Crystal & Space group & System & Functional & Surface energy per unit area [J/m2] \\
\hline
MnRhAs & No. 186 & (11-20) surface plane, 4.0 Å film & PET-OMat-S (machine-learned potential) & 1.08 \\